Calculated properties

Ge₄RuP₄ (P1), +3% biaxial strain parallel to (001) / r2SCAN meta-GGA / ΔE vs. the undeformed cell: 22.11 meV/atom / direction-averaged in-plane stress σ_ip (positive for tension): 6.211 GPa
Pb3ZnSn2Te6 (Amm2) / r²SCAN+SOC / computed bandgap: 0.00 eV
Ga₂AlP₂Sb (Cm), (100)-plane biaxial strain: +2%, cell clamped out of plane / r2SCAN meta-GGA (remark: doubtful) / low-frequency dielectric constant: 12.7
PtNiCoFe (Pmmm) / HSE06 hybrid DFT / volume per atom: 12.9 Å³/atom
MgCdS2 (P3m1), -3% uniaxial strain along [1-100], other dimensions held / DFT (PBEsol) / lowest Γ-point phonon frequency excluding acoustic modes (imaginary reported as negative): 53.93 1/cm
Al₂GaInN₃As (Pm) / LAK (remark: doubtful: it includes the strain energy of another functional's geometry) / E_f: -0.42 eV/atom
AlGaN₂ (I-42d) / PBEsol on HSE06 bands with spin–orbit coupling (remark: doubtful) / μ_h (300 K, directional average): 44.81 cm²/Vs / μ_h in the basal plane at 300 K: 43.97 cm²/Vs / hole mobility parallel to c at T = 300 K: 46.51 cm²/Vs / average hole mobility in the strained plane at 300 K: 45.24 cm²/Vs / p-type carrier mobility at 300 K, perpendicular to the plane of applied strain: 43.97 cm²/Vs; vs observed: Al0.5Ga0.5N (alloy, wurtzite, P63mc): hole mobility 2.7 cm²/(V s) (film, 2.2e+17 carriers per cm³, p-type, Mg-doped, on AlN/sapphire template)
CaGeIn₄Se₈ (R3m), same cell size and shape as CaGeIn₄S₈ / DFT (PBEsol) (remark: doubtful: a control may not isolate what it is meant to, or may not be quite as described) / density of states within about 0.4 eV of the Fermi energy: 0.151 states/eV per atom
ZnAg₂SiSTe₃ (Cm) / HSE06 hybrid DFT / CBM effective mass: 0.14 mₑ
SnNa₂BeS₄ (I-4) / PET-OMat-S (machine-learned potential) (remark: without LO-TO splitting) / highest optical phonon frequency at Γ: 508 1/cm
Sr2AuAs (R-3m) / MACE-MPA-0 (machine-learned potential) / C44: 17.68 GPa / VRH Poisson's ratio: 0.321 / polycrystalline P-wave velocity: 2.917 km s⁻¹ / polycrystalline transverse sound velocity: 1.497 km s⁻¹ / Debye temperature derived from elastic moduli: 156.0 K
Co4Al2InGe (Pmmm) / r²SCAN+rVV10 (remark: doubtful: it includes the strain energy of another functional's geometry) / E_f: -0.20 eV/atom